First-principles data

crystal & case & method & remark & Ta 4f7/2 chemical shift referenced to the tantalum atom bonded to 5 Br in the free TaBr$_{5}$ molecule [eV] \\
\hline
α-cristobalite SiO2(101) with 4.9 single silanols per nm² & Ta atom (bonded to 5 Br, and to O of the surface) of intact adsorbed TaBr5, coverage 0.61 per nm² & HSE06 ΔSCF on r2SCAN+rVV10 geometries & not checked against measurements; less sure for a transition metal in a compound & -0.79 \\